First-principles data

bare Ir(111), ordered monolayer of the phosphonic acid C12H24F3O3P (R-PO(OH)2 → RPO3H* + ½ H2, R = 12,12,12-trifluorododecyl), 4.49 molecules per nm², 2 per cell by rev-vdW-DF2 => number of gauche bonds in the tails 0 per cell, mean number of bonds to the surface 2 per molecule, mean bond length from the molecule's O to the surface's Ir 2.16 Å
bare Cu2O(111), ordered monolayer of the carboxylic acid C12H25NO2 (R-COOH → RCOO* + H*, R = 11-aminoundecyl, H* on a surface anion), 3.23 molecules per nm², 1 per cell by rev-vdW-DF2 (remark: a non-stoichiometric surface may be more stable; protons moved, so the layer isn't quite the equation's product; includes a rearrangement of the surface) => number of gauche bonds in the tails 0 per cell, mean number of bonds to the surface 1 per molecule, bond length from the molecule's O to the surface's Cu 1.87 Å
pristine (010) surface of β-Ga₂O₃, ordered monolayer of the thiol C12H26S (R-SH → RS* + H*, R = dodecyl, H* on a surface anion), 4.37 molecules/nm², 3 per cell by rev-vdW-DF2 (remark: includes a rearrangement of the surface) => number of gauche bonds in the tails 0 per cell, mean number of bonds to the surface 1.67 per molecule, mean bond length from the molecule's S to the surface's Ga 2.37 Å
bare monoclinic ZrO2(001), ordered monolayer of the carboxylic acid C13H26O2 (R-COOH → RCOO* + H*, R = dodecyl, H* on a surface anion), 2.48 molecules per nm², 2 per cell by rev-vdW-DF2 (remark: includes a rearrangement of the surface) => number of gauche bonds in the tails 0 per cell, mean number of bonds to the surface 3 per molecule, mean bond length from the molecule's O to the surface's Zr 2.34 Å
bare tetragonal SrTiO3(001), SrO-ended, ordered monolayer of the phosphonic acid C4H11O3P (R-PO(OH)2 → RPO3H* + H*, R = butyl, H* on a surface anion), 2.2 molecules/nm², 2 per cell by rev-vdW-DF2 (remark: protons moved, so the layer isn't quite the equation's product; includes a rearrangement of the surface) => number of gauche bonds in the tails 0 per cell, mean number of bonds to the surface 5 per molecule, mean bond length from the molecule's O to the surface's Sr 2.62 Å
bare Ta(110) substrate, ordered monolayer of the sulfonic acid C10H5F17O3S (R-SO3H → RSO3* + ½ H2, R = 1H,1H,2H,2H-perfluorodecyl), 3.26 molecules/nm², 1 per cell by rev-vdW-DF2 => number of gauche bonds in the tails 0 per cell, mean number of bonds to the surface 3 per molecule, mean bond length from the molecule's O to the surface's Ta 2.25 Å
adsorbate-free rutile-type GeO₂(110), ordered monolayer of the sulfonic acid C8H18O3S (R-SO3H → RSO3* + H*, R = octyl, H* on a surface anion), 4.2 molecules/nm², 3 per cell by rev-vdW-DF2 (remark: sensitive to the slab's thickness; not every molecule is bonded to the surface) => number of gauche bonds in the tails 1 per cell, mean number of bonds to the surface 1.33 per molecule, mean bond length from the molecule's O to the surface's Ge 2.04 Å
bare Ni(111) substrate, ordered monolayer of the phosphonic acid C11H23O3P (R-PO(OH)2 → RPO3H* + ½ H2, R = undec-10-enyl), 3.85 molecules/nm², 1 per cell by rev-vdW-DF2 => number of gauche bonds in the tails 0 per cell, mean number of bonds to the surface 2 per molecule, mean bond length from the molecule's O to the surface's Ni 1.98 Å
bare GaN(10-10), ordered monolayer of the carboxylic acid C12H25NO2 (R-COOH → RCOO* + H*, R = 11-aminoundecyl, H* on a surface anion), 4.06 molecules per nm², 2 per cell by rev-vdW-DF2 => number of gauche bonds in the tails 0 per cell, mean number of bonds to the surface 1.5 per molecule, mean bond length from the molecule's O to the surface's Ga 1.96 Å